| compound | space group | system | functional | remark | result |
|---|---|---|---|---|---|
| rutile GeO2 | P42/mnm | Si on Ge's site next to a vacancy of Ge | DFT-HSE06 | Si_Ge–v_Ge(-4) may not be converged; Si_Ge–v_Ge can rearrange into a lower defect | total magnetization for charge state q = -4 0 μB |
| IrSbS | Pbca, no. 61 | Ir vacancy defect (v_Ir), in the growth that favours it most | r2SCAN with HSE06 band edges | - | defect formation energy ΔHD,q (q = 0, EF = EV) 2.13 eV; defect formation energy ΔHD,q (q = -1, EF = EV) 3.02 eV; defect formation energy ΔHD,q (q = -2, EF = EV) 4.44 eV; defect formation energy ΔHD,q (q = -3, EF = EV) 6.16 eV |
| (10-10)-oriented Ca9Sn3O2 surface | P-3m1, no. 164 | outermost layer a half-occupied layer of Ca, subsurface CaSnO, 2 Ca and CaSn | DFT-r2SCAN | - | bulk CBM minus lowest unoccupied surface-state energy 0.16 eV; directionally averaged tensile surface stress 0.2 N/m |
| (1 0 3)-oriented La2Y2Sn2O surface | I4/mmm, no. 139 | outermost layer Sn, subsurface La | DFT-r2SCAN | - | E_vac − EF 3.78 eV |
| SnS | Cmc21 | - | r2SCAN+rVV10 | - | monolayer electron affinity χ 3.09 eV; single-layer thickness (outermost atoms, center to center) 2.96 Å; layer-to-layer distance in the crystal 5.74 Å; closest interlayer contact distance 3.52 Å |
| CsCl-type RhAl | - | isolated Sn solute atom | DFT-r2SCAN | it replaces Al | solution energy at the solubility limit 1.10 eV; solute misfit volume 8.0 Å³ per solute atom |
| (0 1 0)-oriented RuPSe surface | P2_1/c, no. 14 | outermost layer PSe, subsurface Ru | DFT-r2SCAN | - | change in distance of the outermost Se atoms from the slab midplane on relaxation 0.07 Å; change in distance of the outermost P atoms from the slab midplane on relaxation -0.14 Å |
| rocksaline MgMoN2 | - | Mo vacancy defect (v_Mo), in the growth that favours it most | r2SCAN with HSE06 band edges | further charges may be stable | defect formation energy ΔHD,q (q = -1, EF = EV) 5.75 eV; defect formation energy ΔHD,q (q = -2, EF = EV) 6.12 eV; defect formation energy ΔHD,q (q = -3, EF = EV) 7.04 eV; defect formation energy ΔHD,q (q = -4, EF = EV) 8.38 eV |